Relaxed structures from a DFT study of C substituting for Si at the coincidence interface of Si-terminated NiSi2(111) with O-terminated α-quartz SiO2(0001)

They can include metastable forms and reference structures, such as a clean host or a free molecule. Learned potentials proposed many of the starting structures, and made any amorphous part.

A periodic cell (CNi37O48Si93), relaxed in r2SCAN with the first 33 atoms held:
179
Lattice="9.52 3.2978 0 -7.616 6.5957 0 -0.1953 -0.3357 27.5296" pbc="T T T"
Si -4.753 6.442 22.61
Si -0.022 7.899 22.603
Si -1.244 3.285 22.786
Si 3.394 4.51 22.949
O 3.27 1.289 23.214
O 0.032 6.485 23.381
O -1.68 4.636 23.582
O -0.311 2.35 23.738
O 7.643 2.522 23.679
O -5.038 5.407 23.823
O 2.839 5.8 23.769
O 3.867 3.497 24.172
Si -0.934 5.776 24.534
Si 3.783 1.877 24.675
Si 0.15 2.378 25.323
Si 2.154 5.787 25.291
Si 0.15 8.963 25.319
Si -5.512 5.615 25.396
Si 5.957 5.669 25.535
Ni -1.815 7.686 25.906
Ni 2.075 1.288 26.141
Ni 4.016 4.518 26.146
Ni 0.282 4.607 26.116
Ni 2.062 7.893 26.2
Ni -1.741 1.216 26.251
Ni -3.65 4.499 26.314
Si 5.871 3.309 26.742
Si 0.188 0.184 26.756
Si 2.116 3.443 26.841
Si -1.652 3.479 26.819
Si -3.659 6.703 26.821
Si 3.953 6.721 26.774
Si 0.157 6.785 26.802
Si -1.562 8.129 0.725
Si 4.178 4.816 0.847
Si 0.404 4.883 0.849
Si -1.534 1.58 0.927
Si 2.28 1.592 0.863
Si 2.268 8.18 0.897
Si -3.397 4.9 0.967
Ni 6.083 3.724 1.639
Ni 4.187 7.033 1.641
Ni 0.372 0.489 1.697
Ni -1.494 3.775 1.722
Ni 2.283 3.778 1.734
Ni -3.44 7.09 1.716
Ni 0.349 7.082 1.68
Si 4.18 2.671 2.438
Si 6.096 5.945 2.399
Si -5.349 5.957 2.404
Si -1.528 5.983 2.44
Si 2.259 5.982 2.419
Si 0.37 9.267 2.413
Si 0.389 2.672 2.451
Si 0.351 0.474 4.008
Si -1.534 3.777 4.019
Si 2.272 3.77 4.023
Si 6.063 3.762 3.96
Si -3.448 7.063 4.006
Si 0.357 7.074 3.986
Si 4.157 7.056 3.973
Ni -5.363 5.946 4.744
Ni 6.059 5.963 4.736
Ni 0.365 2.671 4.79
Ni 4.176 2.663 4.776
Ni -1.536 5.972 4.781
Ni 2.252 5.985 4.777
Ni 0.345 9.271 4.752
Si 2.268 1.532 5.529
Si -1.574 1.582 5.521
Si -3.457 4.861 5.524
Si 4.155 4.873 5.513
Si 2.253 8.175 5.547
Si 0.379 4.881 5.566
Si -1.543 8.162 5.553
Si 4.153 2.611 7.097
Si 0.348 2.658 7.103
Si 7.926 2.684 7.09
Si -1.515 5.979 7.112
Si -5.375 5.845 7.173
Si 2.334 6.033 7.197
Si 5.944 6.018 7.154
Ni 2.247 1.518 7.808
Ni -1.599 1.59 7.798
Ni 4.133 4.753 7.776
Ni -3.387 4.915 7.796
Ni 2.153 8.233 7.83
Ni 0.379 4.86 7.871
Ni -1.554 8.152 7.882
Si -1.567 3.771 8.548
Si 0.321 0.493 8.599
Si 2.254 3.722 8.597
Si 6.037 3.762 8.589
Si -3.459 7.046 8.628
Si 0.36 7.067 8.656
Ni 4.135 7.049 8.849
Si -1.595 1.491 10.122
Si 4.075 5.027 10.084
Si 2.291 1.537 10.156
Si -3.595 4.742 10.163
Si 0.292 4.817 10.229
Si 2.4 8.138 10.215
Si -1.534 8.158 10.282
Ni 0.378 0.562 10.845
Ni -1.611 3.686 10.783
Ni 5.938 3.79 10.839
Ni 2.154 3.741 10.853
Ni -3.419 6.957 10.888
Ni 0.425 7.11 10.92
C 0.242 2.911 11.377
Ni 4.187 7.103 11.428
Si 4.065 2.562 11.562
Si -1.481 5.938 11.646
Si 7.945 2.773 11.704
Si 2.175 5.913 11.699
Si 6.143 5.901 11.707
Si -5.384 6.048 11.722
Ni 4.05 4.79 12.478
Si -0.912 2.939 12.875
Si 8.164 4.043 13.717
Si 4.072 6.69 13.671
Si -0.871 5.163 13.821
Si 3.753 3.041 13.863
O -0.103 0.083 14.537
O 2.924 7.526 14.495
O 4.698 1.946 14.635
O 2.29 2.977 14.606
O 0.594 5.091 14.584
O 5.364 6.623 14.693
O 6.925 4.339 14.768
O -1.804 6.064 14.8
Si 2.198 8.663 15.403
Si 1.387 3.995 15.499
Si 6.134 5.502 15.593
Si -2.571 7.261 15.575
O 0.821 8.092 16.023
O -3.913 6.583 16.138
O 0.33 3.069 16.319
O -2.315 3.072 16.434
O 5.044 4.725 16.504
O 2.378 4.818 16.482
O -6.368 5.821 16.615
O -1.667 7.808 16.794
Si -0.961 3.212 17.305
Si -4.952 6.18 17.293
Si -0.173 8.163 17.295
Si 3.701 4.665 17.412
O 7.437 3.018 18.008
O -0.842 4.673 17.968
O -4.451 4.88 18.131
O 3.635 3.242 18.164
O 2.471 0.841 18.278
O -1.019 2.085 18.45
O 0.301 7.047 18.359
O 3.737 5.884 18.455
Si 3.035 2.087 19.128
Si -0.311 5.734 19.066
Si 7.889 4.065 19.16
Si 4.333 7.19 19.191
O 3.104 7.986 19.844
O 1.76 2.649 19.944
O -1.61 6.151 19.918
O 0.894 5.124 19.962
O -0.447 0.16 20.05
O 4.241 1.59 20.081
O 6.609 4.415 20.105
O -4.136 3.414 20.32
Si 2.317 8.961 20.849
Si 1.118 3.8 20.875
Si -2.473 7.105 20.88
Si 5.89 5.424 21.162
O -0.359 3.471 21.439
O -3.474 6.093 21.674
O -6.119 6.473 21.741
O 1.285 8.033 21.676
O -1.427 7.959 21.787
O 4.615 4.765 21.925
O 2.136 3.982 22.105
O -2.6 2.553 22.322

A periodic cell (CNi37O48Si93), relaxed in r2SCAN with the first 33 atoms held:
179
Lattice="9.52 3.2978 0 -7.616 6.5957 0 -0.1953 -0.3357 27.5296" pbc="T T T"
Si -4.753 6.442 22.61
Si -0.022 7.899 22.603
Si -1.244 3.285 22.786
Si 3.394 4.51 22.949
O 3.27 1.289 23.214
O 0.032 6.485 23.381
O -1.68 4.636 23.582
O -0.311 2.35 23.738
O 7.643 2.522 23.679
O -5.038 5.407 23.823
O 2.839 5.8 23.769
O 3.867 3.497 24.172
Si -0.934 5.776 24.534
Si 3.783 1.877 24.675
Si 0.15 2.378 25.323
Si 2.154 5.787 25.291
Si 0.15 8.963 25.319
Si -5.512 5.615 25.396
Si 5.957 5.669 25.535
Ni -1.815 7.686 25.906
Ni 2.075 1.288 26.141
Ni 4.016 4.518 26.146
Ni 0.282 4.607 26.116
Ni 2.062 7.893 26.2
Ni -1.741 1.216 26.251
Ni -3.65 4.499 26.314
Si 5.871 3.309 26.742
Si 0.188 0.184 26.756
Si 2.116 3.443 26.841
Si -1.652 3.479 26.819
Si -3.659 6.703 26.821
Si 3.953 6.721 26.774
Si 0.157 6.785 26.802
Si -1.559 8.134 0.719
Si 4.179 4.824 0.842
Si 0.411 4.885 0.845
Si -1.527 1.588 0.924
Si 2.286 1.591 0.854
Si 2.276 8.19 0.894
Si -3.384 4.903 0.962
Ni 6.08 3.736 1.627
Ni 4.199 7.044 1.633
Ni 0.381 0.5 1.694
Ni -1.482 3.783 1.725
Ni 2.288 3.772 1.721
Ni -3.429 7.091 1.703
Ni 0.356 7.089 1.663
Si 4.186 2.67 2.427
Si -5.338 5.969 2.396
Si -1.517 5.994 2.433
Si 2.27 5.982 2.384
Si 6.106 5.955 2.391
Si 0.37 9.28 2.383
Si 0.399 2.678 2.456
Si 6.06 3.778 3.945
Si 0.365 0.498 4.002
Si -1.513 3.795 4.022
Si 2.283 3.762 4.009
Si -3.434 7.067 3.992
Si 0.37 7.09 3.965
Si 4.178 7.071 3.961
Ni -5.344 5.962 4.732
Ni 2.271 5.979 4.711
Ni 6.079 5.982 4.726
Ni 0.343 9.302 4.697
Ni 0.382 2.686 4.801
Ni 4.185 2.654 4.762
Ni -1.515 5.998 4.772
Si 2.252 8.181 5.448
Si 2.277 1.537 5.545
Si -1.558 1.602 5.521
Si -3.433 4.882 5.505
Si 4.176 4.874 5.454
Si -1.524 8.185 5.55
Si 0.398 4.901 5.554
Si 7.92 2.73 7.03
Si 4.162 2.56 7.098
Si 0.354 2.689 7.128
Si -1.488 6.008 7.126
Si 2.354 6.016 7.12
Si -5.349 5.83 7.18
Si 5.958 6.049 7.164
Ni 4.162 4.702 7.686
Ni -3.341 4.933 7.744
Ni 2.116 8.228 7.672
Ni 2.248 1.508 7.834
Ni -1.572 1.607 7.799
Ni 0.411 4.896 7.849
Ni -1.512 8.192 7.883
Si 0.333 0.452 8.524
Ni 4.07 7.021 8.501
Si 2.284 3.719 8.561
Si -1.561 3.816 8.615
Si 6.065 3.809 8.598
Si -3.432 7.024 8.661
Si 0.4 7.107 8.654
Si 4.116 5.071 9.955
Si 2.482 8.179 9.983
Si -1.538 1.615 10.128
Si 0.359 4.973 10.189
Si 2.336 1.504 10.25
Si -1.414 8.355 10.272
Ni 0.346 0.486 10.735
Ni 2.258 3.851 10.783
Ni -1.524 3.795 10.877
Ni 5.991 4.01 10.858
Ni -3.237 7.222 10.892
Ni 0.504 7.252 10.922
Ni 4.127 7.048 11.005
Si -3.518 5.074 11.227
Si 0.454 2.66 11.522
Si 4.137 2.729 11.521
Si 7.935 2.904 11.723
Si 2.211 5.974 11.682
Si -1.315 6.083 11.735
Si -3.289 2.702 12
Ni 4.033 4.863 12.471
C -4.306 4.212 12.609
Si -1.186 3.028 13.155
Si 3.747 3.073 13.842
Si 8.074 4.054 13.825
Si 4.167 6.712 13.847
Si -0.895 5.253 13.934
O 2.908 7.591 14.437
O -0.15 0.112 14.58
O 2.273 3.018 14.551
O 0.588 5.122 14.646
O 4.657 1.995 14.67
O 6.82 4.185 14.891
O -1.81 6.154 14.911
O 5.125 6.397 15.137
Si 2.183 8.669 15.399
Si 1.42 4.016 15.514
Si -2.598 7.349 15.659
Si 6.106 5.322 15.824
O 0.816 8.073 16.029
O -3.926 6.663 16.241
O 0.4 3.084 16.376
O 2.489 4.808 16.444
O -2.249 2.929 16.486
O -6.376 5.811 16.61
O 5.162 4.498 16.844
O -1.68 7.921 16.853
Si -0.911 3.193 17.343
Si -4.98 6.139 17.334
Si -0.156 8.192 17.316
Si 3.692 4.582 17.518
O -0.872 4.69 17.94
O 7.539 3.05 18.016
O -4.478 4.796 18.103
O 3.449 3.164 18.224
O 2.395 0.718 18.406
O 0.285 7.051 18.372
O -0.933 2.116 18.537
O 3.682 5.818 18.543
Si -0.311 5.719 19.057
Si 2.959 1.991 19.21
Si 7.925 4.09 19.195
Si 4.306 7.151 19.206
O 3.09 7.987 19.838
O 0.908 5.058 19.901
O -1.589 6.12 19.949
O -0.461 0.166 20.125
O 4.236 1.551 20.096
O 1.711 2.535 20.067
O 6.611 4.433 20.095
O -4.151 3.418 20.343
Si 1.107 3.781 20.886
Si -2.463 7.08 20.895
Si 2.319 8.948 20.866
Si 5.89 5.423 21.168
O -0.379 3.505 21.444
O -3.463 6.076 21.697
O -6.112 6.459 21.744
O 1.297 8.006 21.691
O -1.423 7.96 21.785
O 4.62 4.752 21.928
O 2.126 4.01 22.106
O -2.599 2.545 22.329

A slab (CNi37O48Si93), relaxed in r2SCAN with the first 33 atoms held:
179
Lattice="9.52 3.2978 0 -7.616 6.5957 0 0 0 39.83" pbc="T T F"
Si -4.753 6.442 14.971
Si -0.022 7.899 14.964
Si -1.244 3.285 15.147
Si 3.394 4.51 15.31
O 3.27 1.289 15.575
O 0.032 6.485 15.743
O -1.68 4.636 15.944
O 0.027 9.118 16.041
O -0.311 2.35 16.1
O 2.839 5.8 16.13
O -5.038 5.407 16.185
O 3.867 3.497 16.533
Si -0.934 5.776 16.896
Si 3.783 1.877 17.036
Si 0.15 2.378 17.685
Si 2.154 5.787 17.652
Si 0.15 8.963 17.681
Si -5.512 5.615 17.757
Si 5.957 5.669 17.897
Ni -1.815 7.686 18.267
Ni 2.075 1.288 18.502
Ni 4.016 4.518 18.508
Ni 0.282 4.607 18.478
Ni 7.779 4.514 18.612
Ni 2.062 7.893 18.561
Ni -3.65 4.499 18.675
Si 0.188 0.184 19.118
Si 5.871 3.309 19.104
Si 3.953 6.721 19.136
Si 2.116 3.443 19.202
Si -1.652 3.479 19.181
Si -3.659 6.703 19.183
Si 0.157 6.785 19.164
O 6.504 5.01 6.497
O -1.653 6.473 6.518
O 3.005 8.058 6.521
O 1.883 3.207 6.593
O 7.274 3.976 7.47
O 2.557 2.16 7.621
O 3.39 6.953 7.632
O -1.047 5.504 7.657
Si 6.287 5.107 8.095
Si -2.118 6.663 8.056
Si 2.559 8.286 8.06
Si 1.564 3.324 8.175
O -3.591 6.284 8.53
O 1.032 8.227 8.507
O 0.145 2.894 8.771
O 4.92 4.628 8.768
O -2.541 2.997 8.948
O -6.205 6.037 9.01
O -1.566 7.868 8.974
O 2.238 4.485 9.075
Si -0.12 8.199 9.629
Si -1.126 3.179 9.726
Si -4.746 6.308 9.651
Si 3.68 4.713 9.792
O -0.96 4.669 10.327
O 2.785 1.159 10.361
O 7.37 3.024 10.395
O 3.723 6.163 10.498
O -4.41 5.137 10.726
O 0.256 7.025 10.68
O -1.154 2.119 10.947
O 3.828 3.552 10.913
Si -0.329 5.705 11.4
Si 3.157 2.213 11.524
Si 4.386 7.225 11.521
Si 7.899 4.007 11.571
O 1.779 2.592 12.297
O 9.192 3.364 12.274
O 0.894 5.063 12.251
O -1.574 6.132 12.327
O 3.174 7.835 12.374
O 4.247 1.55 12.498
O 5.455 6.513 12.501
O 6.704 4.225 12.652
Si 1.129 3.767 13.206
Si 2.356 8.921 13.215
Si -2.461 7.069 13.275
Si 5.921 5.348 13.522
O -0.341 3.456 13.808
O 1.263 8.058 14.028
O -3.473 6.053 14.056
O -6.124 6.485 14.111
O -1.445 7.941 14.192
O 4.628 4.77 14.31
O 2.152 3.993 14.433
O -2.618 2.597 14.68
Si -1.744 7.789 20.621
Si 0.229 4.54 20.739
Si 4.001 4.477 20.739
Si 2.102 1.248 20.752
Si 7.814 4.536 20.818
Si 2.094 7.839 20.786
Si -3.567 4.548 20.857
Ni 5.904 3.388 21.532
Ni 4.016 6.694 21.531
Ni 0.198 0.149 21.588
Ni -1.662 3.433 21.609
Ni 2.109 3.435 21.62
Ni -3.62 6.739 21.598
Ni 0.175 6.744 21.559
Si 0.219 2.329 22.34
Si 4.003 2.322 22.313
Si -5.524 5.616 22.293
Si -1.7 5.644 22.313
Si 2.085 5.642 22.292
Si 5.928 5.61 22.279
Si 0.196 8.929 22.291
Si 0.189 0.141 23.899
Si -1.681 3.438 23.907
Si 2.111 3.426 23.91
Si 5.893 3.425 23.852
Si -3.615 6.707 23.889
Si 0.195 6.746 23.866
Si 4 6.717 23.859
Ni 4.009 2.295 24.648
Ni -5.529 5.6 24.638
Ni -1.688 5.64 24.647
Ni 5.912 5.635 24.616
Ni 2.088 5.652 24.638
Ni 0.176 8.943 24.622
Ni 0.215 2.333 24.686
Si 4.001 4.528 25.334
Si 2.1 1.182 25.442
Si -3.605 4.535 25.395
Si 0.221 4.545 25.447
Si 7.797 4.549 25.413
Si -1.696 7.824 25.438
Si 2.077 7.837 25.422
Si 3.993 2.241 26.977
Si 0.201 2.325 27.015
Si -1.64 5.652 26.983
Si 5.809 5.701 27.038
Si 0.159 8.968 26.966
Si -5.527 5.489 27.069
Si 2.189 5.703 27.056
Ni 3.992 4.398 27.556
Ni 2.076 1.156 27.741
Ni 0.237 4.54 27.749
Ni -3.501 4.613 27.658
Ni 7.789 4.566 27.689
Ni 1.972 7.902 27.697
Ni -1.681 7.825 27.76
Si -1.702 3.441 28.496
Si 2.123 3.398 28.461
Si 5.881 3.46 28.46
Si -3.592 6.726 28.535
Si 0.151 0.135 28.551
Si 0.221 6.721 28.603
Ni 3.976 6.719 28.572
Si 3.935 4.663 29.833
Si -3.675 4.475 29.985
Si 2.334 7.658 30.036
Si 2.128 1.14 30.117
Si 7.842 4.446 30.066
Si 0.188 4.516 30.115
Si -1.642 7.859 30.131
Ni -1.798 3.3 30.747
Ni 2.109 3.32 30.692
Ni 5.832 3.544 30.686
Ni -7.384 6.621 30.831
Ni -3.547 6.689 30.814
Ni 0.278 6.75 30.908
Ni 4.223 6.584 31.033
Si 0.191 2.272 31.547
Si 4.079 2.233 31.605
Si -1.685 5.575 31.588
Si -5.438 5.597 31.667
Si 0.111 9.014 31.671
Ni 3.835 4.396 32.159
Si 2.148 6.232 32.301
Si 5.996 5.68 32.441
Si 1.679 3.996 32.873
Si 5.925 3.336 33.097
Si -1.542 3.744 33.083
C 0.175 3.096 33.214
Si 4.092 7.15 33.331

A slab (Ni37O48Si94), relaxed in r2SCAN with the first 33 atoms held:
179
Lattice="9.52 3.2978 0 -7.616 6.5957 0 0 0 39.83" pbc="T T F"
Si -4.753 6.442 14.971
Si -0.022 7.899 14.964
Si -1.244 3.285 15.147
Si 3.394 4.51 15.31
O 3.27 1.289 15.575
O 0.032 6.485 15.743
O -1.68 4.636 15.944
O 0.027 9.118 16.041
O -0.311 2.35 16.1
O 2.839 5.8 16.13
O -5.038 5.407 16.185
O 3.867 3.497 16.533
Si -0.934 5.776 16.896
Si 3.783 1.877 17.036
Si 0.15 2.378 17.685
Si 2.154 5.787 17.652
Si 0.15 8.963 17.681
Si -5.512 5.615 17.757
Si 5.957 5.669 17.897
Ni -1.815 7.686 18.267
Ni 2.075 1.288 18.502
Ni 4.016 4.518 18.508
Ni 0.282 4.607 18.478
Ni 7.779 4.514 18.612
Ni 2.062 7.893 18.561
Ni -3.65 4.499 18.675
Si 0.188 0.184 19.118
Si 5.871 3.309 19.104
Si 3.953 6.721 19.136
Si 2.116 3.443 19.202
Si -1.652 3.479 19.181
Si -3.659 6.703 19.183
Si 0.157 6.785 19.164
O 6.505 5.002 6.505
O -1.661 6.458 6.523
O 2.995 8.058 6.521
O 1.871 3.199 6.594
O 7.266 3.964 7.482
O 2.547 2.154 7.623
O 3.385 6.95 7.628
O -1.053 5.489 7.662
Si 6.278 5.096 8.103
Si -2.124 6.648 8.062
Si 2.552 8.279 8.062
Si 1.553 3.317 8.176
O -3.596 6.267 8.537
O 1.027 8.214 8.511
O 0.135 2.886 8.774
O 4.905 4.623 8.766
O -2.551 2.983 8.962
O -6.212 6.029 9.015
O -1.572 7.855 8.977
O 2.226 4.479 9.076
Si -0.127 8.187 9.632
Si -1.133 3.166 9.734
Si -4.754 6.3 9.656
Si 3.667 4.711 9.793
O -0.971 4.656 10.334
O 2.781 1.156 10.357
O 7.36 3.011 10.399
O 3.71 6.165 10.493
O -4.423 5.135 10.739
O 0.25 7.012 10.681
O 3.817 3.552 10.917
O -1.152 2.103 10.953
Si -0.329 5.69 11.403
Si 3.159 2.205 11.523
Si 4.39 7.207 11.526
Si 7.909 3.986 11.574
O 9.216 3.33 12.242
O 0.901 5.043 12.24
O 1.786 2.573 12.311
O -1.561 6.115 12.345
O 3.199 7.798 12.419
O 4.264 1.539 12.479
O 5.475 6.473 12.472
O 6.733 4.198 12.678
Si 1.132 3.755 13.207
Si 2.366 8.907 13.217
Si -2.457 7.062 13.276
Si 5.931 5.33 13.522
O -0.339 3.452 13.808
O 1.26 8.06 14.027
O -3.476 6.052 14.053
O -6.126 6.487 14.113
O -1.448 7.94 14.195
O 4.63 4.765 14.31
O 2.152 3.994 14.434
O -2.62 2.601 14.68
Si -1.746 7.788 20.621
Si 0.227 4.539 20.739
Si 3.999 4.476 20.739
Si 2.102 1.246 20.752
Si 7.813 4.536 20.818
Si 2.092 7.838 20.787
Si -3.569 4.548 20.857
Ni 5.903 3.389 21.531
Ni 4.012 6.694 21.532
Ni 0.196 0.148 21.588
Ni -1.664 3.433 21.61
Ni 2.107 3.434 21.617
Ni -3.62 6.737 21.6
Ni 0.173 6.743 21.558
Si 0.217 2.329 22.34
Si 4.002 2.321 22.31
Si -5.526 5.616 22.294
Si -1.701 5.643 22.317
Si 2.083 5.64 22.291
Si 5.925 5.611 22.28
Si 0.193 8.928 22.289
Si 0.185 0.139 23.899
Si -1.685 3.439 23.908
Si 2.107 3.424 23.907
Si 5.888 3.425 23.851
Si -3.615 6.703 23.891
Si 0.193 6.743 23.865
Si 3.995 6.716 23.86
Ni 4.005 2.293 24.643
Ni -5.531 5.599 24.64
Ni 2.085 5.646 24.638
Ni 5.907 5.637 24.617
Ni 0.171 8.941 24.619
Ni 0.211 2.333 24.685
Ni -1.687 5.639 24.655
Si 3.997 4.524 25.333
Si 2.097 1.182 25.441
Si -3.608 4.535 25.402
Si 7.792 4.547 25.407
Si -1.702 7.825 25.438
Si 2.072 7.834 25.417
Si 0.22 4.542 25.455
Si 3.982 2.239 26.971
Si 0.196 2.328 27.012
Si -1.639 5.65 26.991
Si 5.798 5.705 27.037
Si 0.147 8.966 26.96
Si -5.533 5.485 27.068
Si 2.186 5.696 27.057
Ni 3.988 4.387 27.555
Ni 2.068 1.157 27.74
Ni -3.502 4.618 27.669
Ni 7.782 4.564 27.677
Ni 1.957 7.899 27.69
Ni 0.238 4.536 27.766
Ni -1.697 7.827 27.764
Si 0.144 0.132 28.535
Si -1.703 3.435 28.488
Si 2.123 3.392 28.481
Si 5.879 3.462 28.466
Si -3.607 6.732 28.547
Ni 3.961 6.712 28.535
Si 0.205 6.727 28.595
Si 3.928 4.677 29.82
Si -3.654 4.496 29.992
Si 7.851 4.454 30.045
Si 2.317 7.66 30.018
Si 2.111 1.157 30.114
Si 0.177 4.527 30.142
Si -1.66 7.891 30.128
Ni -1.759 3.307 30.735
Ni 2.078 3.34 30.726
Ni 5.838 3.587 30.696
Ni -7.395 6.606 30.807
Ni -3.559 6.724 30.83
Ni 0.241 6.753 30.896
Ni 4.214 6.622 30.992
Si 0.186 2.258 31.602
Si -5.447 5.6 31.642
Si -1.713 5.56 31.592
Si 0.104 9.012 31.642
Si 4.098 2.245 31.691
Ni 3.87 4.442 32.123
Si 2.116 6.178 32.216
Si 5.906 5.687 32.495
Si 1.771 3.955 32.913
Si -1.657 3.687 33.042
Si 5.915 3.31 33.101
Si 4.007 7.128 33.306
Si 0.234 2.573 33.988

A slab (CNi37O48Si93), relaxed in r2SCAN with the first 33 atoms held:
179
Lattice="9.52 3.2978 0 -7.616 6.5957 0 0 0 39.83" pbc="T T F"
Si -4.753 6.442 14.971
Si -0.022 7.899 14.964
Si -1.244 3.285 15.147
Si 3.394 4.51 15.31
O 3.27 1.289 15.575
O 0.032 6.485 15.743
O -1.68 4.636 15.944
O 0.027 9.118 16.041
O -0.311 2.35 16.1
O 2.839 5.8 16.13
O -5.038 5.407 16.185
O 3.867 3.497 16.533
Si -0.934 5.776 16.896
Si 3.783 1.877 17.036
Si 0.15 2.378 17.685
Si 2.154 5.787 17.652
Si 0.15 8.963 17.681
Si -5.512 5.615 17.757
Si 5.957 5.669 17.897
Ni -1.815 7.686 18.267
Ni 2.075 1.288 18.502
Ni 4.016 4.518 18.508
Ni 0.282 4.607 18.478
Ni 7.779 4.514 18.612
Ni 2.062 7.893 18.561
Ni -3.65 4.499 18.675
Si 0.188 0.184 19.118
Si 5.871 3.309 19.104
Si 3.953 6.721 19.136
Si 2.116 3.443 19.202
Si -1.652 3.479 19.181
Si -3.659 6.703 19.183
Si 0.157 6.785 19.164
O 6.503 5.008 6.495
O -1.653 6.474 6.517
O 3 8.054 6.519
O 1.883 3.203 6.592
O 7.271 3.974 7.47
O 2.555 2.157 7.623
O 3.387 6.95 7.631
O -1.046 5.505 7.656
Si 6.284 5.105 8.093
Si -2.117 6.663 8.056
Si 2.558 8.284 8.057
Si 1.563 3.323 8.173
O -3.589 6.284 8.53
O 1.032 8.227 8.508
O 0.141 2.896 8.767
O 4.916 4.628 8.766
O -2.544 2.995 8.947
O -6.204 6.036 9.006
O -1.566 7.869 8.973
O 2.236 4.484 9.073
Si -4.746 6.306 9.649
Si -0.12 8.197 9.629
Si -1.129 3.179 9.723
Si 3.677 4.712 9.791
O -0.965 4.667 10.326
O 2.782 1.154 10.362
O 7.369 3.02 10.399
O 3.72 6.16 10.499
O -4.412 5.133 10.722
O 0.254 7.021 10.677
O -1.154 2.117 10.943
O 3.826 3.548 10.909
Si -0.33 5.701 11.399
Si 3.157 2.21 11.523
Si 4.383 7.223 11.52
Si 7.897 4.008 11.571
O 0.894 5.056 12.246
O 1.782 2.587 12.3
O 9.19 3.367 12.277
O -1.571 6.128 12.33
O 3.171 7.837 12.37
O 4.253 1.547 12.492
O 5.45 6.514 12.502
O 6.703 4.228 12.651
Si 1.129 3.764 13.206
Si 2.355 8.922 13.214
Si -2.46 7.067 13.274
Si 5.92 5.35 13.523
O -0.339 3.455 13.808
O 1.263 8.058 14.029
O -3.473 6.054 14.055
O -6.123 6.484 14.111
O -1.445 7.94 14.191
O 4.629 4.77 14.313
O 2.152 3.995 14.431
O -2.619 2.599 14.68
Si -1.742 7.79 20.62
Si 0.229 4.54 20.744
Si 4.005 4.475 20.738
Si 2.104 1.25 20.752
Si 7.816 4.537 20.819
Si 2.099 7.836 20.787
Si -3.566 4.554 20.857
Ni 5.91 3.389 21.528
Ni 4.021 6.692 21.522
Ni 0.202 0.146 21.582
Ni -1.668 3.434 21.61
Ni 2.111 3.436 21.618
Ni -3.621 6.745 21.593
Ni 0.18 6.746 21.559
Si 0.218 2.33 22.325
Si 4.009 2.328 22.308
Si -5.52 5.612 22.285
Si -1.699 5.648 22.303
Si 2.093 5.643 22.287
Si 5.926 5.608 22.287
Si 0.199 8.931 22.29
Si 0.197 0.137 23.894
Si -1.686 3.442 23.907
Si 2.122 3.428 23.909
Si 5.904 3.428 23.851
Si -3.611 6.714 23.883
Si 0.21 6.744 23.866
Si 4.014 6.71 23.854
Ni 4.025 2.307 24.639
Ni -5.519 5.588 24.622
Ni -1.689 5.649 24.628
Ni 2.113 5.648 24.631
Ni 5.913 5.63 24.63
Ni 0.189 8.944 24.622
Ni 0.213 2.337 24.661
Si 2.111 1.183 25.389
Si -3.595 4.534 25.401
Si 4.008 4.523 25.38
Si 7.802 4.548 25.413
Si 0.227 4.556 25.408
Si -1.687 7.831 25.431
Si 2.089 7.831 25.419
Si 0.209 2.335 26.98
Si 4.01 2.252 26.966
Si -1.637 5.669 26.962
Si 0.167 8.971 26.964
Si -5.513 5.473 27.052
Si 2.222 5.701 27.059
Si 5.801 5.696 27.061
Ni 4.001 4.379 27.638
Ni 2.095 1.146 27.654
Ni -3.473 4.612 27.671
Ni 0.252 4.573 27.685
Ni 7.805 4.568 27.697
Ni 1.978 7.893 27.697
Ni -1.672 7.833 27.757
Si 2.081 3.363 28.41
Si 0.201 0.127 28.522
Si 5.913 3.446 28.49
Si -1.65 3.464 28.466
Ni 4.017 6.724 28.539
Si -3.591 6.756 28.521
Si 0.213 6.734 28.586
Si 3.89 4.59 29.949
Si 2.119 1.177 30.021
Si -3.789 4.504 29.965
Si 7.875 4.468 30.028
Si 2.219 7.768 30.031
Si 0.158 4.575 30.056
Si -1.694 7.865 30.157
Ni 1.954 3.356 30.615
Ni -1.709 3.403 30.726
Ni 5.871 3.489 30.753
Ni -7.342 6.674 30.815
Ni -3.605 6.721 30.801
Ni 0.231 6.759 30.88
Ni 3.894 6.613 31.055
Si 5.933 5.712 31.37
Si 3.903 2.432 31.588
Si -1.686 5.668 31.566
Si 0.238 8.974 31.646
Si 2.026 5.445 31.718
Si -5.444 5.574 31.705
Si 0.224 2.145 31.895
C -1.501 2.369 32.675
Ni 4.596 4.601 32.7
Si 2.17 3.438 33.038
Si -2.375 3.964 33.021
Si 6.853 4.084 33.083
Si 4.729 6.901 33.301
